DFT results

crystal & space group & case & method & remark & result \\
\hline
MnFeSi & P$\bar{6}$2m, #189 & point defect Al$_{Fe}$, 16.7% Al doping & HISS & - & average DOS within approximately ±0.4 eV of the Fermi level 0.249 states/eV per atom; DOS spin polarization near E$_F$ -5.76 %; total spin magnetic moment of the cell 29.6 Bohr magnetons; highest spin moment of any atom 3.675 Bohr magnetons \\
YAg9Bi2 & C2/m & neutral Y-on-Ag antisite (site 1 of 3), 36-atom cell & DFT (PBEsol) & - & average DOS within approximately ±0.4 eV of the Fermi level 0.432 states/eV per atom \\
Ni$_6$BSi$_2$ & P31m, #157 & neutral point defect V$_{Ni}$ (12-fold site), 27-atom supercell & AM05 & - & average DOS within approximately ±0.4 eV of the Fermi level 0.480 states/eV per atom \\
Zr$_6$C$_3$O$_2$ & C2/m, #12 & - & BEEF-vdW & - & average DOS within approximately ±0.4 eV of the Fermi level 0.312 states/eV per atom \\
GeSi$_5$C$_5$Sn & Pm, #6 & point defect Bi$_{Sn}$, 1 in every 4 substituted & DFT (PBEsol) & - & average DOS within approximately ±0.4 eV of the Fermi level 0.127 states/eV per atom \\
KZrTe$_2$ & R3m, #160 & - & r²SCAN+SOC & - & average DOS within approximately ±0.4 eV of the Fermi level 0.542 states/eV per atom \\
Ir8Rh2Co & C2/m & - & DFT (PBEsol) & - & average DOS within approximately ±0.4 eV of the Fermi level 1.090 states/eV per atom; DOS spin polarization near E$_F$ 0.67 %; highest spin moment of any atom 0.560 Bohr magnetons \\
Pt$_6$PdSn & P4/mmm, #123 & - & DFT (PBEsol) & - & average DOS within approximately ±0.4 eV of the Fermi level 0.994 states/eV per atom \\
HfIr$_3$B$_4$ & P6$_3$/m, #176 & - & hybrid DFT (HSE06) & - & average DOS within approximately ±0.4 eV of the Fermi level 0.201 states/eV per atom \\
ordered TiSi$_{0.75}$Ge$_{0.25}$ & P2/m, #10 & point defect As$_{Si}$ (site 1 of 3), 16.7% As doping & hybrid DFT (HSE06) & - & average DOS within approximately ±0.4 eV of the Fermi level 0.379 states/eV per atom \\
Sr$_6$Ga$_5$N & R$\bar{3}$c, #167 & neutral point defect V$_{Ga}$ (3-fold site), 24-atom supercell & DFT (r2SCAN) & - & average DOS within approximately ±0.4 eV of the Fermi level 0.427 states/eV per atom \\
Co$_4$Pd$_3$Pt & Cm, #8 & - & BEEF-vdW & - & average DOS within approximately ±0.4 eV of the Fermi level 1.035 states/eV per atom; DOS spin polarization near E$_F$ -73.46 %; highest spin moment of any atom 1.910 Bohr magnetons \\
Mg$_5$Rh$_6$Sn & C2/m, #12 & neutral point defect C$_{i}$, 36-atom supercell & hybrid DFT (HSE06) & - & average DOS within approximately ±0.4 eV of the Fermi level 0.257 states/eV per atom \\
PdCuP$_2$O$_7$ & C2, #5 & - & LDA+U & not the ground state & average DOS within approximately ±0.4 eV of the Fermi level 0.187 states/eV per atom; DOS spin polarization near E$_F$ -20.06 %; highest spin moment of any atom 0.738 Bohr magnetons \\
NbFe4Pd & F-43m & - & hybrid DFT (HSE06) & - & average DOS within approximately ±0.4 eV of the Fermi level 0.548 states/eV per atom; DOS spin polarization near E$_F$ -33.44 %; highest spin moment of any atom 2.930 Bohr magnetons \\
PtPd$_3$In$_4$ & R$\bar{3}$m, #166 & neutral point defect H$_{i}$, 32-atom supercell & DFT (LDA) & - & average DOS within approximately ±0.4 eV of the Fermi level 0.351 states/eV per atom \\
TiW6 & R-3m & - & r²SCAN+SOC & - & average DOS within approximately ±0.4 eV of the Fermi level 0.457 states/eV per atom \\
TiMo$_3$S$_7$Se & Pm, #6 & - & rVV10 & - & average DOS within approximately ±0.4 eV of the Fermi level 0.356 states/eV per atom \\
CaHf$_3$N$_4$ & P6$_3$/mmc, #194 & - & hybrid DFT (HSE06) & - & average DOS within approximately ±0.4 eV of the Fermi level 0.205 states/eV per atom \\
CsCl-type RuSi & Pm-3m & Sb substituting for Si, 1 in 16 & HSE12 & - & average DOS within approximately ±0.4 eV of the Fermi level 0.108 states/eV per atom \\
Ba4Au5Ge3 & Cm & - & hybrid DFT (HSE06) & - & average DOS within approximately ±0.4 eV of the Fermi level 0.289 states/eV per atom \\
Sc3Au2Cu & P-3m1 & Hf substituting for Sc (next to 4 Au and 4 Cu), 16.7% Hf & HSE12s & - & average DOS within approximately ±0.4 eV of the Fermi level 0.519 states/eV per atom \\
PtPdAg$_{14}$ & Amm2, #38 & - & hybrid DFT (HSE06) & - & average DOS within approximately ±0.4 eV of the Fermi level 0.257 states/eV per atom \\
La$_2$Rh$_3$Zn & R$\bar{3}$m, #166 & point defect Al$_{Zn}$, 1 in every 4 substituted & DFT (r2SCAN) & - & average DOS within approximately ±0.4 eV of the Fermi level 0.430 states/eV per atom \\
V$_4$SiSb$_2$ & C2/c, #15 & point defect Ga$_{Si}$, 1 in every 4 substituted & hybrid DFT (HSE06) & - & average DOS within approximately ±0.4 eV of the Fermi level 0.525 states/eV per atom \\
Sc$_2$Al & P6$_3$/mmc, #194 & - & SCAN & - & average DOS within approximately ±0.4 eV of the Fermi level 1.041 states/eV per atom \\
NbMn$_8$Ru$_3$ & P3m1, #156 & - & hybrid DFT (HSE06) & - & average DOS within approximately ±0.4 eV of the Fermi level 0.725 states/eV per atom \\
Fe$_6$BSi$_2$ & P31m, #157 & neutral point defect V$_{Fe}$ (14-fold site), 27-atom supercell & DFT (PBEsol) & - & average DOS within approximately ±0.4 eV of the Fermi level 0.748 states/eV per atom; DOS spin polarization near E$_F$ -36.25 %; total spin magnetic moment of the cell 32.59 Bohr magnetons; highest spin moment of any atom 2.170 Bohr magnetons \\
ordered Ge$_{3.5}$Si$_{1.5}$C$_2$ & Cm, #8 & neutral point defect Ge$_{Si}$ (next to 3 Ge and 1 Si), 42-atom supercell & DFT (r2SCAN) & - & average DOS within approximately ±0.4 eV of the Fermi level 0.139 states/eV per atom \\
SrMo$_2$Si$_2$C & P4/mmm, #123 & - & vdW-DF3-opt2 & - & average DOS within approximately ±0.4 eV of the Fermi level 0.478 states/eV per atom \\
RhPd$_6$Pt$_2$ & Immm, #71 & - & vdW-DF-C09 & - & average DOS within approximately ±0.4 eV of the Fermi level 1.738 states/eV per atom \\
TiAu$_2$ & I4/mmm, #139 & point defect Bi$_{Ti}$, 1 in every 9 substituted & DFT (r2SCAN) & - & average DOS within approximately ±0.4 eV of the Fermi level 0.497 states/eV per atom; DOS spin polarization near E$_F$ 39.52 %; total spin magnetic moment of the cell 4.79 Bohr magnetons; highest spin moment of any atom 0.622 Bohr magnetons \\